First-principles data

Sc2CS (R-3m, #166) | DFT (r2SCAN) | d_NN(Sc–C) 2.34 angstrom | d_NN(Sc–S) 2.64 angstrom
Sc8C2N3 (C2/m, #12) | DFT (r2SCAN) | ratio of absorption cross-section to particle volume for a small sphere suspended in water at wavelengths of 400 to 700 nm 17 μm²/μm³ | ratio of absorption cross-section to particle volume for a small sphere suspended in water at wavelengths of 700 to 1350 nm 7.2 μm²/μm³